Calculations on AuIn3O6 (P-1) with HSE06 yield a formation energy from the elements of -1.17 eV/atom.

Calculations on MgNi4O8 (R-3m) with r²SCAN+U yield a formation energy from the elements of -1.19 eV/atom.

Calculations on Sc2Te (Pnma) with r2SCAN yield a formation energy from the elements of -0.92 eV/atom.

With r²SCAN+rVV10, we obtain for Sr2CdBr6 (P21/c) a formation energy from the elements of -1.96 eV/atom.

With r2SCAN, we obtain for Ba4GaO (Cmcm) a formation energy from the elements of -0.99 eV/atom.

With r²SCANh, we obtain for Sr4Nb2O9 (P63/m) a formation energy from the elements of -3.19 eV/atom.

With r²SCAN+rVV10, we obtain for Ga2Sb2C4N2H16Se7 (C2/c) a formation energy from the elements of -0.32 eV/atom.

Calculations on ZnCrP2O7 (P21/c) with r²SCAN+U yield a formation energy from the elements of -2.29 eV/atom.

Calculations on MgNiP (Pnma) with r2SCAN yield a formation energy from the elements of -0.65 eV/atom.

With r²SCAN+rVV10, we obtain for CuNiS2 (P3m1) a formation energy from the elements of -0.32 eV/atom.

With r2SCAN, we obtain for Ta2Rh3Ge (P63/mmc) a formation energy from the elements of -0.44 eV/atom.

Calculations on Ca3Ni4Si4 (I-43m) with r2SCAN yield a formation energy from the elements of -0.61 eV/atom.

With r2SCAN, we obtain for ZrTa2N4 (C2/m) a formation energy from the elements of -1.43 eV/atom.

Calculations on W2C (P-31m) with r2SCAN yield a formation energy from the elements of 0.01 eV/atom. In experiments on W2C (phase not stated), the formation enthalpy is -26.359 kJ/mol (298 K).

With r2SCAN, we obtain for ScAl2B6 (Pbam) a formation energy from the elements of -0.36 eV/atom.

Calculations on Ti4MoTe4 (I4/m) (spin-restricted) with r²SCAN+rVV10 yield a formation energy from the elements of -0.74 eV/atom.